- Rb2TeSe2 (Cmc21): r²SCAN hole mass (harmonic mean over directions) 1.063 m_e
- rhombohedral CdInAsS (R3m): EV93 hole mass (harmonic mean over directions) 0.157 m_e
- rhombohedral CdSbO$_{3}$ (R3): r²SCAN hole mass (harmonic mean over directions) 2.213 m_e, shear modulus (Hill average) 14.01 GPa, Young's modulus (Hill average) 40.49 GPa, elastic constant C11 182.6 GPa, elastic constant C12 172.1 GPa, elastic constant C13 76.58 GPa
- rhombohedral GeSe (R$\bar{3}$m), freestanding sheet, 3 monolayers: WC hole mass (harmonic mean over directions) 0.258 m_e
- rhombohedral HfSeHBr (R3m): rVV10 hole mass (harmonic mean over directions) 0.747 m_e, shear modulus (Hill average) 24.02 GPa, Young's modulus (Hill average) 60.88 GPa, elastic constant C11 143.9 GPa, elastic constant C12 41.62 GPa
- monoclinic WO$_{2}$Cl$_{2}$ (Cc), freestanding sheet, 3 monolayers: HSE12s (remark: doubtful) hole mass (harmonic mean over directions) 1.884 m_e
- BiSbO4 (I41/a): GGA-PBEsol hole mass (harmonic mean over directions) 1.477 m_e, highest zone-centre vibration of the computed cell 679.2 cm⁻¹
- Sr2SiO4 (Fddd): GGA-PBEsol (remark: doubtful) hole mass (harmonic mean over directions) 2.152 m_e